Computed values

DFT-r2SCAN predicts that a neutral aluminum-on-rhodium antisite defect in Mg2RhAl3 (space group P6_3/mmc, no. 194) (36-atom cell, from the pure elements) has a formation energy of 2.31 eV.
r²SCAN+D4 predicts that the (110) surface of Li2CdTl (space group F-43m, no. 216) (4.8 Å film) (remark: doubtful) has a work function of 3.72 eV.
DFT-r2SCAN gives a tungsten atom occupying a molybdenum lattice site (next to 2 Mo, 6 Si and 4 Ta) in TiMo2TaSi4 (space group Pmm2, no. 25) (1 in 8) a density of states within about 0.4 eV of the Fermi level of 0.439 states/eV per atom.
DFT-r2SCAN predicts that the (110) surface of ordered Cd0.5Hg0.5Te (space group I-42d, no. 122) (6.9 Å film) has an electron affinity of 3.87 eV.
DFT-r2SCAN gives the (111) surface of beta-Mg2Si (3.7 Å film) an ionization potential of 3.65 eV.
DFT-HSE06 gives BaSrCu2O3 (space group P-1, no. 2) a density of 4.748 g/cm³, a mean distance to the nearest neighbour of 1.981 Å, a lattice constant a of 6.867 Å, a lattice constant b of 6.875 Å, a lattice constant c of 6.828 Å and a mean distance from Ba to its 3 nearest neighbours of 2.565 Å.
DFT-r2SCAN predicts that an ultrathin sheet of Nb2CSe2 (space group P-3m1, no. 164) (2 layers) has a calculated band gap of 0.00 eV.
MS1 gives Sn2HgO2Cl2 (space group C2/m, no. 12) (remark: doubtful) a hole mass (harmonic mean over directions) of 1.461 m_e.
PET-OMAD-S (machine-learned potential) gives the (110) surface of HfZr3N4 (space group P4/mmm) (9.1 Å film) a surface energy of 1.41 J/m2.
vdW-DF-C09 predicts that ScSbSe3 (space group P21/m) has an electron effective mass of 0.72 m_e.
DFT-r2SCAN gives HfZr2Co3 (space group P-3m1, no. 164) (remark: doubtful) an elastic constant C44 of 74.54 GPa, a largest spin moment on one atom of 1.462 μB, a Poisson's ratio (Hill average) of 0.277, a longitudinal speed of sound in a polycrystal of 5.086 km/s, a transverse speed of sound in a polycrystal of 2.825 km/s and an elastic Debye temperature of 369.3 K.
DFT-r2SCAN gives a nickel atom occupying a platinum lattice site (4-fold site) in Sr2Pt3AgSn4 (space group P-4m2, no. 115) (1 in 12) a substitution energy of 1.25 eV.